DFT results

monoclinic ZrAgNaS3 in P21/m was studied in r2SCAN + spin-orbit coupling, where its valence spin splitting equals 0.00 meV, its valence spin splitting coefficient α equals 0.00 eV Å, its conduction spin splitting equals 0.00 meV and its conduction spin splitting coefficient α equals 0.00 eV Å.

Within r2SCAN + spin-orbit coupling, orthorhombic NbCa2Na3O6 in Fddd is found to have a valence spin splitting of 0.00 meV, a valence spin splitting coefficient α of 0.00 eV Å, a conduction spin splitting of 0.00 meV and a conduction spin splitting coefficient α of 0.00 eV Å.

Within r2SCAN + spin-orbit coupling, trigonal TiSc2Ag2S6 in P-31m is found to have a valence spin splitting of 0.00 meV, a valence spin splitting coefficient α of 0.00 eV Å, a conduction spin splitting of 0.00 meV and a conduction spin splitting coefficient α of 0.00 eV Å.

Within r2SCAN + spin-orbit coupling, monoclinic C34H28N4 in C2/m is found to have a valence spin splitting of 0.00 meV, a valence spin splitting coefficient α of 0.00 eV Å, a conduction spin splitting of 0.00 meV and a conduction spin splitting coefficient α of 0.00 eV Å.

Within r2SCAN + spin-orbit coupling, trigonal PtAg2I6 in P-31m is found to have a valence spin splitting of 0.00 meV, a valence spin splitting coefficient α of 0.00 eV Å, a conduction spin splitting of 0.00 meV and a conduction spin splitting coefficient α of 0.00 eV Å.

orthorhombic SnHfS3 in Pnma was studied in r2SCAN + spin-orbit coupling, where its valence spin splitting equals 0.00 meV, its valence spin splitting coefficient α equals 0.00 eV Å, its conduction spin splitting equals 0.00 meV and its conduction spin splitting coefficient α equals 0.00 eV Å.

Within r2SCAN + spin-orbit coupling, Li2AgBiBr6 in C2 is found to have a valence spin splitting of 35 meV and a conduction spin splitting of 110 meV.

orthorhombic AgMoO6As in P212121 was studied in r2SCAN + spin-orbit coupling, where its valence spin splitting equals 23 meV, its valence spin splitting coefficient α equals 0.12 eV Å and its conduction spin splitting equals 0.00 meV.